We ran PBEsol on Hg2Mg (101) (I4/mmm, tetragonal) and found that its E_surf is 0.69 J/m2.

When Ir2MnTi (111) (P4/mmm, tetragonal) is calculated with r²SCAN, the E_surf is 2.27 J/m2.

When Ag3Ca4Zn (111) (Pmm2, orthorhombic) is calculated with r²SCAN+rVV10, the E_surf is 0.77 J/m2.

When enargite-type Cu3PSe4 (010) is calculated with r²SCAN, the E_surf is 0.23 J/m2.

We ran r²SCAN on Cd3IrO6 (11-20) (R-3, rhombohedral) and found that its E_surf is 0.92 J/m2.

When the (10-2) surface of CuPdTe4 (P2/m) is calculated with r²SCAN (remark: perhaps lowered by a distortion), the E_surf is 0.26 J/m2.

We ran r²SCAN on C15 Al2Sc (211) and found that its E_surf is 1.50 J/m2.

When AsCd2Sb3Sn2 (111) (C2, monoclinic) is calculated with RPBE, the E_surf is 0.26 J/m2.

When Bi2SSc3 (10-12) (P-3m1, trigonal) is calculated with r²SCAN, the E_surf is 0.45 J/m2.

When CdTi (001) (P4/nmm, tetragonal) is calculated with r²SCAN, the E_surf is 0.95 J/m2.

When the (210) surface of BaCu2Se2 (Pnma) is calculated with r²SCAN, the E_surf is 0.48 J/m2.

We ran r²SCAN on the (100) surface of Na7Sr8Mn8PdH48 (P1) and found that its E_surf is 0.37 J/m2.